Computed values

At the BLYP level, Sc$_2$NiSi$_4$ (space group Ibam) (remark: doubtful: it includes the strain energy of another functional's geometry) shows a formation enthalpy of -0.33 eV/atom.

According to SCAN+rVV10, Na$_2$PbF$_2$I$_4$ (space group I4/mmm) (remark: doubtful: it includes the strain energy of another functional's geometry) has a formation enthalpy of -1.32 eV/atom.

According to WC, Cd$_4$Hg$_2$SeTe$_5$ (space group Cm) (remark: doubtful: it includes the strain energy of another functional's geometry) has a formation enthalpy of -0.29 eV/atom.

According to LAK, D022 niobium trialuminide has a formation enthalpy of -0.50 eV/atom.

At the PBEsol level, ZrPd$_2$Si$_3$ (space group I4/mmm) shows a formation enthalpy of -0.68 eV/atom.

At the HSE06 level, In$_2$HfC (space group P6$_3$/mmc) shows a formation enthalpy of 0.80 eV/atom.

According to BEEF-vdW, Ti$_2$Au$_3$ (space group Cmcm) (remark: doubtful: it includes the strain energy of another functional's geometry) has a formation enthalpy of -0.32 eV/atom.

At the PBEsol level, Ag2HgSnS2Se2 (space group Amm2) shows a formation enthalpy of -0.22 eV/atom.